We ran HSE06@PBE on lucabindiite (KAs4O6Cl) and found that its calculated widest gap near the Fermi level is 4.380 eV and its calculated gap between filled and empty levels is 4.380 eV. We ran DFT-LDA on a neutral missing P atom (v_P) (site 1 of 4) in Al5P4As (space group R3m) (cell size N_atoms = 30) (remark: doubtful) and found that its calculated widest gap near the Fermi level is 0.467 eV.